Computed values

According to harmonic transition-state theory on r2SCAN+rVV10//rev-vdW-DF2, the reaction Ru(PhEt)(chd)* → Ru(chd)* + PhEt* on Ru(10-15) precovered with 5.9 NH per nm² (1.69 nm² cell, PhEt: ethylbenzene, chd: 1,3-cyclohexadiene) (remark: the same calculation in rev-vdW-DF2 missed its lab check on clean surfaces' barriers; the layer rearranges into a higher form than its reference, and a lower one may exist; the search may have missed a lower arrangement of the layer; may be too fast, as any rise to the separated fragments isn't counted) has a log₁₀ of the reaction probability per gas-surface collision at 300 °C, without blocking by the layer of 0.0. At the harmonic transition-state theory on optB88-vdW//rev-vdW-DF2 level, the reaction Rh(hfac)(CO)₂* → Rh(hfac)(CO)* + CO* on Rh(111) precovered with 23.5 B per nm² (1.57 nm² cell, hfac: hexafluoroacetylacetonate) (remark: the same calculation in rev-vdW-DF2 missed its lab check on clean surfaces' barriers; the layer has a lower arrangement that the search missed; the barrier may be too high, as the path starts above the reactants' lowest state; the surface itself rearranges; the search may have missed a lower arrangement of the layer; may be too fast, as any rise to the separated fragments isn't counted) shows a log10 of the reactive uptake coefficient per gas-surface collision at T = 300 °C of 0.0. At the harmonic transition-state theory on optB88-vdW//rev-vdW-DF2 level, the reaction PtF₆* → PtF₅* + F* on Si-terminated PtSi(011) (axes b < a < c) precovered with 2.5 H per nm² (in-plane cell area 1.58 nm²) (remark: the same calculation in rev-vdW-DF2 missed its lab check on clean surfaces' barriers; any barrier to entering the layer is left out; may be too fast, as any rise to the separated fragments isn't counted; further bonds break past the saddle) shows a log₁₀ of the reaction probability per gas-surface collision at 300 °C, without blocking by the layer of 0.0. At the harmonic transition-state theory on RPBE//rev-vdW-DF2 level, the reaction SiH4* → SiH3* + H* on Si-terminated IrSi(011) (axes b < a < c) precovered with 2.5 CH2CHCH2 per nm² (in-plane cell area 1.57 nm²) (remark: any barrier to entering the layer is left out) shows a log₁₀ of the reaction probability per gas-surface collision at 300 °C, without blocking by the layer of -9.9. According to harmonic transition-state theory on r2SCAN+rVV10//rev-vdW-DF2, the reaction AlCl3* → AlCl2* + Cl* on Al/Ni-terminated NiAl(110) precovered with 22.4 Ni per nm² (0.94 nm² cell) (remark: the same calculation in rev-vdW-DF2 missed its lab check on clean surfaces' barriers; may include the slab's own magnetism; may be too fast, as any rise to the separated fragments isn't counted) has a log10 of the reactive uptake coefficient per gas-surface collision at T = 300 °C of 0.0. At the harmonic transition-state theory on optB88-vdW//rev-vdW-DF2 level, the reaction NH3* → NH2* + H* on Mo(321) precovered with 1.2 C6H6 per nm² (1.67 nm² cell) (remark: the same calculation in rev-vdW-DF2 missed its lab check on clean surfaces' barriers; any barrier to entering the layer is left out) shows a log₁₀ of the reaction probability per gas-surface collision at 300 °C, without blocking by the layer of 0.0. According to harmonic transition-state theory on optB88-vdW//rev-vdW-DF2, the reaction Co(tmeda)Cl2* → Co(CH3N(CH2)CH2CH2N(CH3)CH3)Cl2* + H* on Co/Si-terminated CoSi(100) precovered with 3.8 I per nm² (1.56 nm² cell, tmeda: tetramethylethylenediamine) (remark: the same calculation in rev-vdW-DF2 missed its lab check on clean surfaces' barriers; the search may have missed a lower arrangement of the layer; any barrier to entering the layer is left out; may be too fast, as any rise to the separated fragments isn't counted) has a log₁₀ of the reaction probability per gas-surface collision at 300 °C, without blocking by the layer of 0.0. According to harmonic transition-state theory on RPBE//rev-vdW-DF2, AlH(CH₃)₂(a) → Al(CH₃)₂(a) + H(a) on Al-terminated Al₃Ta(110) predosed to a coverage of 5.7 I atoms/nm² (in-plane cell area 1.4 nm²) (remark: any barrier to entering the layer is left out) has a log₁₀ of the reaction probability per gas-surface collision at 300 °C, without blocking by the layer of -6.6. At the harmonic transition-state theory on optB88-vdW//rev-vdW-DF2 level, the reaction AlH3(N(CH3)3)* → AlH2(N(CH3)3)* + H* on Al-terminated γ-TiAl(110) precovered with 6.6 I per nm² (in-plane cell area 1.37 nm²) (remark: the same calculation in rev-vdW-DF2 missed its lab check on clean surfaces' barriers; the surface itself rearranges; the layer rearranges into a higher form than its reference, and a lower one may exist; may include a further rebuilding of the surface; any barrier to entering the layer is left out; no saddle was found on the path; may be too fast, as any rise to the separated fragments isn't counted) shows a log₁₀ of the reaction probability per gas-surface collision at 300 °C, without blocking by the layer of 0.0. At the harmonic transition-state theory on r2SCAN+rVV10//rev-vdW-DF2 level, the reaction Co(tmeda)Cl2* → CoCl2* + tmeda* on Si-terminated CoSi2(111) precovered with 6.1 I per nm² (1.49 nm² cell, tmeda: tetramethylethylenediamine) (remark: the same calculation in rev-vdW-DF2 missed its lab check on clean surfaces' barriers; the layer rearranges into a higher form than its reference, and a lower one may exist; the search may have missed a lower arrangement of the layer; getting through the layer probably has a higher barrier; may be too fast, as any rise to the separated fragments isn't counted) shows a log₁₀ of the reaction probability per gas-surface collision at 300 °C, without blocking by the layer of -6.2. At the harmonic transition-state theory on optB88-vdW//rev-vdW-DF2 level, the surface reaction SiHCl₃(ads) → SiHCl₂(ads) + Cl(ads) on NiSi(111) (Ni/Si termination, Ni precoverage 7.8 nm⁻²) (in-plane cell area 1.16 nm²) (remark: the same calculation in rev-vdW-DF2 missed its lab check on clean surfaces' barriers; only an estimate, as no saddle converged) shows a log10 of the reactive uptake coefficient per gas-surface collision at T = 300 °C of 0.0. At the harmonic transition-state theory on rev-vdW-DF2 level, the surface reaction AlH(CH₃)₂(ads) → Al(CH₃)₂(ads) + H(ads) on Al/Rh-terminated RhAl(110) initially covered with CH₃ at 7.9 per nm² (in-plane cell area 1.01 nm²) (remark: this method missed its lab check on clean surfaces' barriers; the surface itself rearranges; the layer rearranges into a higher form than its reference, and a lower one may exist; any barrier to entering the layer is left out) shows a log₁₀ of the reaction probability per gas-surface collision at 300 °C, without blocking by the layer of -4.8. At the harmonic transition-state theory on r2SCAN+rVV10//rev-vdW-DF2 level, H₂O* → OH* + H* on Ir(211) at a MeCp precoverage of 1.6 nm⁻² (in-plane cell area 1.82 nm²) (remark: the same calculation in rev-vdW-DF2 missed its lab check on clean surfaces' barriers; any barrier to entering the layer is left out) shows a log₁₀ of the reaction probability per gas-surface collision at 300 °C, without blocking by the layer of -0.4. According to harmonic transition-state theory on rev-vdW-DF2, the splitting of surface-bound SiH₂I₂ into adsorbed SiHI₂ and one hydrogen adatom on the silicon-terminated (112) face of tetragonal MoSi₂ precovered with 6.5 bromine atoms per square nanometer (in-plane cell area 1.24 nm²) (remark: this method missed its lab check on clean surfaces' barriers; the layer has a lower arrangement that the search missed; the surface itself rearranges; the layer rearranges into a higher form than its reference, and a lower one may exist) has a log₁₀ of the reaction probability per gas-surface collision at 300 °C, without blocking by the layer of -13.5. According to harmonic transition-state theory on RPBE//rev-vdW-DF2, the elementary step SiH₃N(CH₃)₂* → N(CH₃)₂* + SiH₃* on the Si-terminated C54-TiSi₂(111) slab bearing 1.7 C₆H₆ species per nm² (in-plane cell area 1.82 nm²) (remark: the barrier may be too high, as the path starts above the reactants' lowest state; any barrier to entering the layer is left out; may be too fast, as any rise to the separated fragments isn't counted) has a log₁₀ of the reaction probability per gas-surface collision at 300 °C, without blocking by the layer of -8.7. At the harmonic transition-state theory on rev-vdW-DF2 level, the reaction SiH3N(CH3)2* → SiH2N(CH3)2* + H* on Ni-terminated δ-Ni2Si(100) (axes b < a < c) precovered with 5.7 CO per nm² (1.05 nm² cell) (remark: this method missed its lab check on clean surfaces' barriers; the layer rearranges into a higher form than its reference, and a lower one may exist; may be too fast, as any rise to the separated fragments isn't counted) shows a log₁₀ of the reaction probability per gas-surface collision at 300 °C, without blocking by the layer of 0.0. At the harmonic transition-state theory on rev-vdW-DF2 level, the decomposition of adsorbed SiCl₄ to adsorbed SiCl₃ and adsorbed Cl on silicon-terminated tetragonal WSi₂(112) with 14.5 extra silicon atoms preadsorbed per square nanometer (in-plane cell area 1.24 nm²) (remark: this method missed its lab check on clean surfaces' barriers; the search may have missed a lower arrangement of the layer; the saddle is mainly another motion than the bond's breaking) shows a log10 of the reactive uptake coefficient per gas-surface collision at T = 300 °C of -3.8. According to harmonic transition-state theory on rev-vdW-DF2, HCl* dissociation to Cl* + H* on Cl-precovered (5.2 nm⁻²) Si-terminated TaSi₂(10-12) (in-plane cell area 1.53 nm²) (remark: this method missed its lab check on clean surfaces' barriers; any barrier to entering the layer is left out) has a log₁₀ of the reaction probability per gas-surface collision at 300 °C, without blocking by the layer of -1.4.